DFT results

Crystal  Symmetry  System  Method  Calculated band gap [eV]  expt.
La<sub>2</sub>Rh<sub>4</sub>CuNiB<sub>2</sub>  I4/mmm, no. 139  -  v2-sregTM  0.00  -
SrCu<sub>4</sub>P<sub>2</sub>  R-3m, no. 166  fixed BaCu<sub>4</sub>P<sub>2</sub> cell  HSE06  0.00  -
ordered Cd<sub>0.75</sub>Hg<sub>0.25</sub>Se  P3m1, no. 156  fixed Cd<sub>3</sub>HgS<sub>4</sub> cell  RS-DDH  1.24  -
Ag<sub>2</sub>HgSiTe<sub>4</sub>  I-42m, no. 121  -  HSE12  0.95  -
Y<sub>10</sub>BC  C2/m, no. 12  -  HSE06  0.00  -
ordered AlTlS<sub>0.5</sub>Se<sub>1.5</sub>  P3m1, no. 156  -  GW (G0W0@HSE06)  0.42  -
TaTiMo<sub>4</sub>  P-3m1, no. 164  -  AM05  0.00  -
CaBiAsO<sub>6</sub>  P312, no. 149  biaxially strained by +1% in the (11-20) plane  SG4  1.72  -
RbNa2SbO4  I-42m  +3% biaxial strain in the (001) plane  LDA  2.53  -
KAgZrF<sub>6</sub>  P312, no. 149  at 5 GPa  r²SCAN+rVV10  3.55  -
BaBe<sub>2</sub>P<sub>2</sub>  P-3m1, no. 164  -  HSE06  0.62  -
potassium cyanide (KCN)  Pmmn, no. 59  -  r²SCAN  5.68  -
dimagnesium silicate (Mg<sub>2</sub>SiO<sub>4</sub>)  Cmc2<sub>1</sub>, no. 36  +2.4% (001) biaxial strain, out-of-plane dimension fixed  HSE12  6.74  unstrained Mg2SiO4 (forsterite, Pnma): band gap = 8.4 eV (single crystal)
Rb2K3AgO2Te  Pmm2  -  GGA-PBEsol  1.45  -
MgNbCo<sub>2</sub>  P4/mmm, no. 123  -  HSEsol  0.00  -
Fe<sub>2</sub>Pt<sub>3</sub>Co  C2/m, no. 12  -  PBEsol+DMFT  0.00  -
Sc<sub>2</sub>Ni<sub>2</sub>Si  Immm, no. 71  biaxially strained by -2.25% in the (001) plane  HSE06  0.00  -
sodium monoxide (Na<sub>2</sub>O)  Fm-3m, no. 225  -  PBE0  4.21  -
BaCa<sub>2</sub>Br<sub>6</sub>  P-31m, no. 162  uniaxially strained by +1.2% along [0001]  HSE06  5.92  -
V<sub>6</sub>TaMo  P4/mmm, no. 123  -  HSE06  0.00  -
Na2Pd3O4  Immm  +2% uniaxial strain along [001]  HSE06  1.88  -
MgLa<sub>2</sub>SnO<sub>6</sub>  R-3, no. 148  uniaxially strained by +0.8% along [0001]  HISS  7.15  -
ordered In<sub>0.8</sub>Ga<sub>0.2</sub>P<sub>0.8</sub>Sb<sub>0.2</sub>  Imm2, no. 44  -  HSE06  0.75  -
LiIn<sub>2</sub>AsTe<sub>2</sub>  I-4m2, no. 119  -  BEEF-vdW  0.46  -
ordered MgSnSe<sub>1.5</sub>Te<sub>0.5</sub>  Cm, no. 8  biaxially strained by -1% in the (100) plane  HSE06  0.68  -
WMoGa  I4mm, no. 107  -  GGA-PBEsol  0.00  -
Al<sub>2</sub>LaZn<sub>3</sub>  P6/mmm, no. 191  -  HSE06  0.00  -
ZrIrCoAl  F-43m, no. 216  biaxially strained by +2.4% in the (001) plane  HISS  0.00  -
trigonal elemental selenium  P3<sub>1</sub>21, no. 152  biaxially strained by -2.25% in the (10-10) plane  r²SCAN+D3(BJ)  1.18  unstrained Se (hexagonal (grey, metallic), P3121): band gap = 1.79 eV (300 K)
Rb<sub>2</sub>LiAlF<sub>6</sub>  P-3m1, no. 164  biaxially strained by -1% in the (11-20) plane  HSE06  9.22  -
Mn<sub>2</sub>IrB<sub>2</sub>  Cmmm, no. 65  -  MGGAC  0.00  -
chalcopyrite MgSnAs<sub>2</sub>  -  -  HSE06  1.27  -